Simulation summary

* amorphous InGaZnO4 generated with a cooling rate of 3 K/ps, O atom (bonded to 1 Ga and 2 Zn at 1.79 to 1.95 Å), defect-free, quenched sample 5: HSE06 on r2SCAN geometries (remark: such values missed their lab check; a learned potential made the glass) ¹⁷O C_Q 4.93 MHz
* amorphous Ga-Zn-O with Ga:Zn = 1:2, O atom (bonded to 2 Ga and 2 Zn; to 1 Ga and 2 Zn without the defect; 2.44 Å from the defect) at interstitial H (charge -1; as H on metal; nearest metals Ga at 1.6 Å, Zn at 1.8 Å, Zn at 2.8 Å, Ga at 2.9 Å and Ga at 2.9 Å): LAK on r2SCAN geometries (remark: such values missed their lab check; a learned potential made the glass; usually not the lowest form at this charge) ¹⁷O C_Q 3.15 MHz
* amorphous In-Ga-Zn-O (In:Ga:Zn = 3:1:1), O atom (bonded to 2 In, 1 Ga and 1 Zn; 3.79 Å from the defect) at an O vacancy holding one H (charge +1; as H on metal; the missing O was bonded to 3 In; nearest metals In at 2.1 Å, In at 2.1 Å, In at 2.1 Å, Ga at 3.5 Å and In at 3.8 Å): HSE06 on r2SCAN geometries (remark: such values missed their lab check; a learned potential made the glass) ¹⁷O C_Q -2.57 MHz
* amorphous In-Ga-Zn-O (In:Ga:Zn = 5:1:3), O atom (bonded to 4 In; 3.70 Å from the defect) at an O vacancy (charge 0; the missing O was bonded to 3 In; nearest metals In at 2.0 Å, Zn at 2.2 Å, In at 2.4 Å, In at 2.5 Å and In at 2.9 Å): LAK on r2SCAN geometries (remark: such values missed their lab check; a learned potential made the glass; the structure isn't a minimum in HSE06; it may ionize in a larger cell) ¹⁷O C_Q 3.85 MHz
* amorphous In-Ga-Zn-O (In:Ga:Zn = 2:1:1), O atom (bonded to 1 In, 1 Ga and 2 Zn; 2.87 Å from the defect) at an O vacancy holding two H (charge +2; as one H on metal and a hydroxyl; the missing O was bonded to 1 In, 1 Ga and 1 Zn; nearest metals Ga at 1.8 Å, Zn at 2.1 Å, In at 2.1 Å, Ga at 3.0 Å and Zn at 3.6 Å): HSE06 on r2SCAN geometries (remark: such values missed their lab check; a learned potential made the glass; includes a lasting rearrangement of the glass) ¹⁷O C_Q 2.78 MHz
* amorphous In-Ga-Zn-O (In:Ga:Zn = 3:1:2), O atom (bonded to 2 In and 1 Ga; 2.58 Å from the defect) at an O vacancy holding two H (charge 0; as two H on metals; the missing O was bonded to 2 In, 1 Ga and 1 Zn; nearest metals In at 2.1 Å, In at 2.1 Å, Ga at 2.3 Å, Zn at 2.8 Å and Ga at 3.3 Å): r2SCAN (remark: such values missed their lab check; a learned potential made the glass; includes a lasting rearrangement of the glass) ¹⁷O C_Q 5.48 MHz, η (EFG) 0.43
* amorphous In-Ga-O with In:Ga = 3:1, O atom (bonded to 4 In; 3.56 Å from the defect) at interstitial H (charge +1; as a hydroxyl; nearest metals In at 2.6 Å, In at 2.7 Å, In at 2.8 Å, Ga at 2.9 Å and In at 3.5 Å): r2SCAN (remark: such values missed their lab check; a learned potential made the glass) ¹⁷O C_Q 2.88 MHz, η (EFG) 0.40
* amorphous In-Ga-Zn-O (In:Ga:Zn = 5:1:6), O atom (neighbours Ga at 2.03 Å (which has 5 O), Zn at 2.07 Å (4 O), In at 2.13 Å (6 O), In at 2.25 Å (5 O); 2.52 Å from the defect) at an O vacancy holding two H (charge 0; as two H on metals; the missing O was bonded to 2 In and 1 Ga; nearest metals Ga at 1.8 Å, In at 2.1 Å, Zn at 3.0 Å, In at 3.2 Å and Zn at 3.4 Å): r2SCAN (remark: such values missed their lab check; a learned potential made the glass; includes a lasting rearrangement of the glass) ¹⁷O C_Q -2.19 MHz, η (EFG) 0.32
* amorphous In-Ga-Zn-O (In:Ga:Zn = 1:3:2), O atom (bonded to 1 In and 2 Ga; 3.30 Å from the defect) at an O vacancy holding one H (charge +1; as H on metal; the missing O was bonded to 2 In, 1 Ga and 1 Zn; nearest metals Ga at 1.7 Å, In at 2.1 Å, In at 2.6 Å, Zn at 2.6 Å and Ga at 3.7 Å): r2SCAN (remark: such values missed their lab check; a learned potential made the glass) ¹⁷O C_Q 4.51 MHz, η (EFG) 0.35
* amorphous-phase In2O3, O atom (bonded to 4 In at 2.13 to 2.28 Å), defect-free, quenched sample 1: LAK on r2SCAN geometries (remark: such values missed their lab check; a learned potential made the glass) ¹⁷O C_Q -0.99 MHz
* amorphous In-Ga-Zn-O (In:Ga:Zn = 4:2:3), O atom (bonded to 2 In, 1 Ga and 1 Zn; 2.67 Å from the defect) at interstitial H (charge -1; as H on metal; nearest metals In at 1.8 Å, In at 2.2 Å, Zn at 2.4 Å, In at 2.5 Å and In at 3.1 Å): HSE06 on r2SCAN geometries (remark: such values missed their lab check; a learned potential made the glass; usually not the lowest form at this charge) ¹⁷O C_Q -2.64 MHz
* amorphous-phase Ga2O3, O atom (bonded to 3 Ga; 3.33 Å from the defect) at an O vacancy (charge +2; the missing O was bonded to 3 Ga; nearest metals Ga at 2.1 Å, Ga at 2.4 Å, Ga at 3.0 Å, Ga at 3.2 Å and Ga at 3.5 Å): r2SCAN (remark: such values missed their lab check; a learned potential made the glass; the structure isn't a minimum in HSE06; includes a lasting rearrangement of the glass) ¹⁷O C_Q 4.67 MHz, η (EFG) 0.14
* amorphous In-Ga-Zn oxide (In:Ga:Zn = 1:1:2), O atom (bonded to 1 In, 1 Ga and 1 Zn; 3.11 Å from the defect) at an O vacancy holding one H (charge +1; as H on metal; the missing O was bonded to 1 In, 1 Ga and 2 Zn; nearest metals In at 2.0 Å, Zn at 2.3 Å, Zn at 2.4 Å, Ga at 2.7 Å and Zn at 3.5 Å): LAK on r2SCAN geometries (remark: such values missed their lab check; a learned potential made the glass; includes a lasting rearrangement of the glass) ¹⁷O C_Q 3.90 MHz
* amorphous In-Zn-O with In:Zn = 1:1, O atom (bonded to 1 In and 4 Zn; to 1 In and 3 Zn without the defect; 2.86 Å from the defect) at an O vacancy holding one H (charge +1; as H on metal; the missing O was bonded to 1 In and 3 Zn; nearest metals Zn at 1.9 Å, In at 1.9 Å, Zn at 2.1 Å, Zn at 2.6 Å and Zn at 3.3 Å): HSE06 on r2SCAN geometries (remark: such values missed their lab check; a learned potential made the glass) ¹⁷O C_Q -2.42 MHz
* amorphous In-Ga-Zn-O (In:Ga:Zn = 4:1:1), O atom (bonded to 3 In and 1 Ga; 2.70 Å from the defect) at interstitial H (charge -1; as a hydroxyl; nearest metals In at 2.4 Å, In at 2.4 Å, In at 2.5 Å, In at 2.9 Å and Ga at 3.0 Å): LAK on r2SCAN geometries (remark: such values missed their lab check; a learned potential made the glass; metals trap two of the electrons, and in HSE06 such forms are almost never as stable as charge +1; includes a lasting rearrangement of the glass) ¹⁷O C_Q 2.14 MHz
* amorphous Ga-Zn-O with Ga:Zn = 5:1, O atom (bonded to 2 Ga and 1 Zn at 1.82 to 2.12 Å), defect-free, quenched sample 1: r2SCAN with semicore states (remark: such values missed their lab check; a learned potential made the glass) ¹⁷O C_Q 5.29 MHz